Computed values

- 4H-silicon carbide (P63mc, No. 186), complex of a sulfur dopant on a carbon site and a boron dopant on a silicon site (SC–BSi), 4H polytype, charge 0, spin 1/2, on the hexagonal site of C and the hexagonal site of Si, about Cs symmetry, nucleus: Si with 4 C at 1.88 to 1.90 Å, 2.83 Å from the atom with the most spin: DD-PBE0 on HSE06 geometries (remark: the cell is far too small for this state; sensitive to the k-mesh) net spin on the atom (in its Voronoi cell) 0.044 electrons
- monoclinic hafnium oxide (P21/c, No. 14), complex of a tungsten dopant on a hafnium site and a scandium dopant on a hafnium site (WHf–ScHf), charge 0, spin 1/2, about C1 symmetry, nucleus: Hf with 7 O at 2.04 to 2.23 Å, 3.42 Å from the atom with the most spin: DFT-HSE06 net spin on the atom (in its Voronoi cell) 0.005 electrons, net s spin on the atom (in its PAW sphere) 0.001 electrons, net p spin on the atom (in its PAW sphere) 0.001 electrons, net d spin on the atom (in its PAW sphere) 0.004 electrons